Simulation summary

| Formula | Space group | Case | Functional | E_form [eV atom⁻¹] |
|---|---|---|---|---|
| HoNdSiO4Te | Pbcm, no. 57 | - | r²SCAN | -3.17 |
| W4LiSi9P15 | P-3m1, no. 164 | spin polarisation off | r2SCAN+rVV10 | -0.28 |
| Zr3O | P63/mmc, no. 194 | - | r²SCAN | -1.36 |
| Rb2HgCd2Te4 | Ibam | - | r2SCAN+rVV10 | -0.73 |